When the Cu(V) defect in α-V2Zn3O8 (site fraction 1/4) is calculated with PBEsol+U, the net spin magnetic moment per cell is 4 μB and the maximum local spin moment is 0.880 μB.